rev-vdW-DF2 gives the reaction Si3H8* → SiH3SiHSiH3* + H* on Si-terminated tetragonal MoSi2(112) precovered with 3.6 (Cp) per nm² (1.65 nm² cell) (remark: the barrier may be too high, as the path starts above the reactants' lowest state; the layer rearranges into a higher form than its reference, and a lower one may exist; the search may have missed a lower arrangement of the layer) a Si–H distance in the transition state, breaking bond of 1.79 Å, a rigid-slab imaginary frequency at the first-order saddle point, given as a positive number of 501 cm-1, a total net Bader charge of the adsorbed species in the TS geometry of -0.25 e and a change in forward activation energy on including zero-point energy of -0.10 eV.

rev-vdW-DF2 gives the splitting of surface-bound SiH₂Cl₂ into adsorbed SiHCl₂ and one hydrogen adatom on the silicon-terminated (111) face of NiSi₂ precovered with 15.6 nickel atoms per square nanometer (1.15 nm² cell) a Si–H distance in the transition state, breaking bond of 2.45 Å, a rigid-slab imaginary frequency at the first-order saddle point, given as a positive number of 174 cm-1, a total net Bader charge of the adsorbed species in the TS geometry of -0.22 e and a change in forward activation energy on including zero-point energy of -0.04 eV.

rev-vdW-DF2 gives SiHOC(CF₃)(CHC(CF₃)(O))(a) → SiOC(CF₃)(CHC(CF₃)(O))(a) + H(a) on copper(111) (remark: a lower path, on which other bonds change too, may exist) a Si–H distance in the transition state, breaking bond of 1.91 Å, a rigid-slab imaginary frequency at the first-order saddle point, given as a positive number of 423 cm-1, a total net Bader charge of the adsorbed species in the TS geometry of -0.70 e and a change in forward activation energy on including zero-point energy of -0.09 eV.

rev-vdW-DF2 predicts that the reaction Si3H8* → SiH3SiH2SiH2* + H* on Si-terminated C54-TiSi2(111) precovered with 3.9 (Cp) per nm² (1.82 nm² cell) (remark: the layer has a lower arrangement that the search missed; the barrier may be too high, as the path starts above the reactants' lowest state; the barrier may be too low, as DFT didn't follow the whole path) has a Si–H distance in the transition state, breaking bond of 1.69 Å, a rigid-slab imaginary frequency at the first-order saddle point, given as a positive number of 118 cm-1, a total net Bader charge of the adsorbed species in the TS geometry of -0.24 e and a change in forward activation energy on including zero-point energy of -0.07 eV.

rev-vdW-DF2 predicts that the splitting of surface-bound SiH₂I₂ into adsorbed SiHI₂ and one hydrogen adatom on the silicon-terminated (101̄2) face of TaSi₂ precovered with 6.5 iodine atoms per square nanometer (1.53 nm² cell) (remark: the barrier may be far too high, as the path may not begin at the reactant's lowest pose; the surface itself rearranges; the search may have missed a lower arrangement of the layer; a lower path, on which other bonds change too, may exist) has a Si–H distance in the transition state, breaking bond of 2.04 Å, a rigid-slab imaginary frequency at the first-order saddle point, given as a positive number of 146 cm-1, a total net Bader charge of the adsorbed species in the TS geometry of -0.47 e and a change in forward activation energy on including zero-point energy of -0.11 eV.

rev-vdW-DF2 predicts that the splitting of surface-bound SiH₃Cl into adsorbed SiH₂Cl and one hydrogen adatom on the silicon-terminated (112) face of tetragonal WSi₂ precovered with 6.4 bromine atoms per square nanometer (1.24 nm² cell) (remark: the layer has a lower arrangement that the search missed; the surface itself rearranges; the layer rearranges into a higher form than its reference, and a lower one may exist) has a Si–H distance in the transition state, breaking bond of 2.18 Å, a rigid-slab imaginary frequency at the first-order saddle point, given as a positive number of 86 cm-1, a total net Bader charge of the adsorbed species in the TS geometry of -0.43 e and a change in forward activation energy on including zero-point energy of -0.07 eV.

rev-vdW-DF2 predicts that the surface dissociation step SiH₂I₂* + * → SiHI₂* + H* on Si/Ti-terminated Ti₅Si₃(0001) (remark: the program warned about an electronic state; the barrier may be too low, as DFT didn't follow the whole path; it probably has a faster way to split) has a Si–H distance in the transition state, breaking bond of 2.57 Å, a rigid-slab imaginary frequency at the first-order saddle point, given as a positive number of 98 cm-1, a total net Bader charge of the adsorbed species in the TS geometry of -1.27 e and a change in forward activation energy on including zero-point energy of -0.08 eV.

rev-vdW-DF2 predicts that the surface reaction SiH₃CH₃* → SiH₂CH₃* + H* on silicon-terminated Mo₃Si(110) precovered with 3.7 PF₃/nm² (1.35 nm² cell) (remark: the saddle has no imaginary mode on a rigid slab; the layer rearranges into a higher form than its reference, and a lower one may exist) has a Si–H distance in the transition state, breaking bond of 1.64 Å, a total net Bader charge of the adsorbed species in the TS geometry of -0.37 e and a change in forward activation energy on including zero-point energy of -0.04 eV.

rev-vdW-DF2 predicts that the reaction SiHBr3* → SiBr3* + H* on Si-terminated HfSi(210) (axes b < c < a) (remark: it probably has a faster way to split) has a Si–H distance in the transition state, breaking bond of 1.74 Å, a rigid-slab imaginary frequency at the first-order saddle point, given as a positive number of 10 cm-1, a total net Bader charge of the adsorbed species in the TS geometry of -1.04 e and a change in forward activation energy on including zero-point energy of -0.02 eV.

rev-vdW-DF2 gives the reaction Si2H6* + Cl* → SiH3SiH2* + HCl* on Si-terminated IrSi(011) (axes b < a < c) precovered with 8.9 Cl per nm² (1.57 nm² cell) a Si–H distance in the transition state, breaking bond of 1.79 Å, a transition-state H–Cl distance for the bond being formed of 1.60 Å, a rigid-slab imaginary frequency at the first-order saddle point, given as a positive number of 648 cm-1, a total net Bader charge of the adsorbed species in the TS geometry of 0.02 e and a change in forward activation energy on including zero-point energy of -0.10 eV.

rev-vdW-DF2 predicts that the reaction Si3H8* → SiH3SiHSiH3* + H* on Ni/Si-terminated NiSi(111) precovered with 1.9 acac per nm² (1.54 nm² cell, acac: acetylacetonate) has a Si–H distance in the transition state, breaking bond of 1.98 Å, a rigid-slab imaginary frequency at the first-order saddle point, given as a positive number of 303 cm-1, a total net Bader charge of the adsorbed species in the TS geometry of 0.00 e and a change in forward activation energy on including zero-point energy of -0.07 eV.